Computed values

Fm-3m ZrO2(110) on F-43m CuCl(110) by r2SCAN+rVV10 with HSE06 band edges → VBO (ZrO2 relative to CuCl) -2.14 eV, CBO (ZrO2 relative to CuCl) 0.492 eV
Fddd Ag2SeO4(001) on P-3m1 Mg3Nb6O11(0001) by r2SCAN+rVV10 with HSE06 band edges → VBO (Ag2SeO4 relative to Mg3Nb6O11) -1.40 eV, CBO (Ag2SeO4 relative to Mg3Nb6O11) -0.548 eV
Au2O3(010) (Fdd2)/InGaN2(100) (Pmc21) [wurtzite (11-20)] heterojunction by r2SCAN+rVV10 with HSE06 band edges → VBO (Au2O3 relative to InGaN2) -0.260 eV, CBO (Au2O3 relative to InGaN2) 0.646 eV
SnO2(101) (P42/mnm)/TiO2(100) (P42/mnm) heterojunction by r2SCAN+rVV10 with HSE06 band edges → VBO (SnO2 relative to TiO2) -0.333 eV, CBO (SnO2 relative to TiO2) -0.855 eV
Bi2In4S9(101) (P21/m)/ThCu2P2(0001) (P-3m1) heterojunction by r2SCAN+rVV10 with HSE06 band edges → VBO (Bi2In4S9 relative to ThCu2P2) -1.84 eV, CBO (Bi2In4S9 relative to ThCu2P2) 0.116 eV
HoN(100) (Fm-3m)/Ge(111) (Fd-3m) heterojunction by r2SCAN+rVV10 with HSE06 band edges (remark: 4f levels left out) → VBO (HoN relative to Ge) -0.538 eV, CBO (HoN relative to Ge) -0.380 eV
Ca2V2O7(101) (P-1)/Al2O3(01-12) (R-3c) heterojunction, lattice match 2 by r2SCAN+rVV10 with HSE06 band edges → VBO (Ca2V2O7 relative to Al2O3) -0.211 eV, CBO (Ca2V2O7 relative to Al2O3) -3.90 eV
P42/mnm MnF2(110) on F-43m CdTe(100), fit 2 by r2SCAN+rVV10 with HSE06 band edges → VBO (MnF2 relative to CdTe) -2.12 eV, CBO (MnF2 relative to CdTe) 1.41 eV
R-3m NaScO2(0001) on Pnma YFeO3(110) by r2SCAN+rVV10 with HSE06 band edges → VBO (NaScO2 relative to YFeO3) -0.485 eV, CBO (NaScO2 relative to YFeO3) 1.67 eV
Immm CsS(011) on Pm-3m SrTiO3(110) by r2SCAN+rVV10 with HSE06 band edges → VBO (CsS relative to SrTiO3) 1.97 eV, CBO (CsS relative to SrTiO3) 1.34 eV
HfZrO4(001) (P21) [ferroelectric hafnia (100)]/BN(100) (F-43m) heterojunction by r2SCAN+rVV10 with HSE06 band edges → VBO (HfZrO4 relative to BN) -1.69 eV, CBO (HfZrO4 relative to BN) -1.76 eV
Fd-3m MgAl2O4(100) on Fm-3m BaO(100) by r2SCAN+rVV10 with HSE06 band edges → VBO (MgAl2O4 relative to BaO) -2.02 eV, CBO (MgAl2O4 relative to BaO) 2.02 eV